Simulation summary

Calculations on CdH5Rb3 (space group I4/mcm, tetragonal) ((001) plane strained biaxially by +2.4%) with r2SCAN+D4 yield a mean electronic relative permittivity of 2.864, a long-wavelength refractive index (mean over directions) of 1.692 and a birefringence (extraordinary less ordinary index) of 0.020. With r2SCAN, we obtain for BaO8SrW2 (space group I-4, tetragonal) a mean electronic relative permittivity of 3.304, a long-wavelength refractive index (mean over directions) of 1.818 and a birefringence (extraordinary less ordinary index) of 0.003. Calculations on AgAl2LiSe3Te (space group P1, triclinic) with PBEsol yield a mean electronic relative permittivity of 6.564 and a long-wavelength refractive index (mean over directions) of 2.562. Calculations on Ba3Lu4O9 (space group R32, rhombohedral) (under biaxial strain of +2% in the (0001) plane, other dimensions fixed) with r2SCAN+D3(BJ) yield a mean electronic relative permittivity of 3.979, a long-wavelength refractive index (mean over directions) of 1.995 and a birefringence (extraordinary less ordinary index) of 0.033. Calculations on CsF4O2OsRb (space group Cm, monoclinic) ((001) plane strained biaxially by -3%) with PBEsol (remark: doubtful) yield a mean electronic relative permittivity of 2.763 and a long-wavelength refractive index (mean over directions) of 1.662. Calculations on Ca3Cl8Sr (space group Pm-3m, cubic) with PBEsol yield a mean electronic relative permittivity of 3.171, a long-wavelength refractive index (mean over directions) of 1.781 and a birefringence (extraordinary less ordinary index) of 0.000. With AM05, we obtain for CaGa2N4Si (space group I-42m, tetragonal) (external pressure of 6 GPa) a mean electronic relative permittivity of 5.755, a long-wavelength refractive index (mean over directions) of 2.399 and a birefringence (extraordinary less ordinary index) of -0.055. With PBEsol, we obtain for Li3O4Re (space group I-42m, tetragonal) (remark: doubtful) a mean electronic relative permittivity of 6.528 and a long-wavelength refractive index (mean over directions) of 2.555. With LDA, we obtain for Br2Cl2Cs2Pb (space group I4/mmm, tetragonal) (remark: doubtful) a mean electronic relative permittivity of 3.316 and a long-wavelength refractive index (mean over directions) of 1.821. Calculations on KAlSe2 (space group I-42d) with PBEsol yield a mean electronic relative permittivity of 4.771, a long-wavelength refractive index (mean over directions) of 2.184 and a birefringence (extraordinary less ordinary index) of -0.072. Calculations on Na2GeBr2Cl2 (space group Cmmm) (+3% uniaxial strain along [010]) with AM05 (remark: doubtful) yield a mean electronic relative permittivity of 3.457 and a long-wavelength refractive index (mean over directions) of 1.859. Calculations on high-temperature tetragonal NbO5P with r2SCAN+D3(BJ)-ATM yield a mean electronic relative permittivity of 3.808, a long-wavelength refractive index (mean over directions) of 1.951 and a birefringence (extraordinary less ordinary index) of -0.032. With PBEsol, we obtain for Ca2MgSe3 (space group Cc, monoclinic) a mean electronic relative permittivity of 4.260 and a long-wavelength refractive index (mean over directions) of 2.064. With PBEsol, we obtain for AgLaOSe (space group P4/nmm, tetragonal) (uniaxial [001] strain of -1%) (remark: doubtful) a mean electronic relative permittivity of 7.947 and a long-wavelength refractive index (mean over directions) of 2.819. With r2SCAN, we obtain for C3MgN6Zn2 (space group C2/m, monoclinic) a mean electronic relative permittivity of 4.030 and a long-wavelength refractive index (mean over directions) of 2.007. Calculations on Cs2HfLi2Se4 (space group C222, orthorhombic) with r2SCAN yield a mean electronic relative permittivity of 3.738 and a long-wavelength refractive index (mean over directions) of 1.933.